{"formula": "monoclinic gallium telluride", "xc": "DD-RSH-CAM with spin-orbit coupling", "computed excess of the least direct gap over the band gap by DD-RSH-CAM [eV]": 0.04}
{"formula": "Ag5Ga5Te6S4", "sg": "C222", "xc": "hybrid DFT (HSE06)", "computed band gap [eV]": 1.3}
{"formula": "Gd3Ni2B2N3", "sg": "I4/mmm", "xc": "DFT (r2SCAN)", "remark": "the magnetic order is undecided", "net magnetic moment [μB per atom]": 0.7}
{"formula": "KLi2As", "sg": "P63/mmc", "xc": "DFT (r2SCAN)", "density [g/cm³]": 2.21, "energy above competing phases [meV/atom]": 16, "cohesive energy [eV/atom]": 2.42}
{"formula": "GaPZr", "sg": "P4/nmm", "xc": "r2SCAN+rVV10", "volume [Å³ per atom]": 18}
{"formula": "MoS2, doped with 10^20.55 cm⁻³ Nb, grown at 1100 °C with anion share 0.8", "xc": "r2SCAN", "remark": "an upper limit", "log10 of the compensating charge per cm³": 12}
{"formula": "GaO₂Rb", "sg": "I4̄2d", "xc": "an optimally tuned hybrid (PBE-based)", "tuned share of exact exchange at short range [%]": 27.5, "spread of the Wannier function that it's tuned on [Å²]": 2.74}
{"formula": "GaP subjected to +0.6% strain with Be impurities at a density of 1×10¹³ cm⁻³", "xc": "effective-mass theory with HSE06 parameters", "rms radius [nm]": 2.50}